| Crystal | System | Functional | Length of the new Ge-Cl bond in the product [Å] |
|---|---|---|---|
| Si(100)(2×1)-Cl, one Cl atop each dimer atom | etch step (*Si)2(*SiCl)GeCl + Cl(g) → (*Si)(*SiCl)GeCl2 + *Si• (Cl• breaking the Ge-Si back bond, from the Ge side; Ge in place of the reacting Si atom), 1.18 nm² cell | r²SCAN+rVV10 | 2.20 |